Computed values

hexagonal Au2InAl2 in P63/mmc, no. 194 by r2SCAN → plasma frequency 6.44 eV, rms Fermi velocity 9.11 ×10⁵ m/s, resistivity times mean free path 11.7 ×10⁻¹⁶ Ω m², lowest plasma frequency 5.50 eV, highest plasma frequency 6.86 eV, resistivity times mean free path along best axis 10.7 ×10⁻¹⁶ Ω m²
orthorhombic Sc3Bi2As in Fddd, no. 70 by r2SCAN+rVV10 → plasma frequency 2.59 eV, rms Fermi velocity 6.04 ×10⁵ m/s, resistivity times mean free path 45.9 ×10⁻¹⁶ Ω m², lowest plasma frequency 2.52 eV, highest plasma frequency 2.69 eV, resistivity times mean free path along best axis 42.5 ×10⁻¹⁶ Ω m²